Computed values

Crystal, Symmetry, System, Method, ⟨dNN⟩ [angstrom], Distance between the top and bottom atomic planes of the slab [angstrom], Minimum distance between any two atoms [angstrom]
(112̄0)-oriented As1 Br1 Cu2 surface, No. 156, 7.1 Å slab, PBEsol, 2.309, 6.268, 2.266